Formula & Symmetry & Case & Method & Remark & Result \\
\hline
ZrNbN2 & P3m1, no. 156 & +0.75% [1-100]/[0001] shear strain & DFT (LDA) & - & calculated band gap Eg 0.00 eV \\
CSi5 & I-4m2, no. 119 & - & DFT (PBE) & doubtful & mean density of states in a window of roughly ±0.2 eV centred on EF 0.053 states/eV per atom \\
ScB3N4 & C2/m, no. 12 & - & rev-vdW-DF2 & - & Sc-site bond length averaged over the 3 nearest neighbours 2.165 Å \\
YSc2InN4 & Cccm, no. 66 & - & DFT (PBE) & doubtful: it includes the strain energy of another functional's geometry & enthalpy of formation -1.25 eV/atom \\
Ti3MoSi8 & C222 & - & DFT (PBEsol) & - & density ρ 4.703 g cm⁻³; mean nearest-neighbor separation 2.513 Å; cell parameter a 8.156 Å; unit-cell edge length b 8.511 Å; c-axis lattice parameter 4.722 Å; Mo-site bond length averaged over the 10 nearest neighbours 2.656 Å \\
ZrW2MoN4 & P3m1, no. 156 & +3% strain along [11-20], no Poisson relaxation & LAK & - & mean density of states in a window of roughly ±0.2 eV centred on EF 0.377 states/eV per atom \\
Sn2BiSb3Te8 & Cm, no. 8 & - & rev-vdW-DF2 & doubtful: the gap is so narrow that the bands may be crossed or inverted & calculated band gap Eg 0.14 eV \\
Cd2SeTe & P-4m2 & - & Stillinger-Weber (force field) & - & bulk modulus 47 GPa \\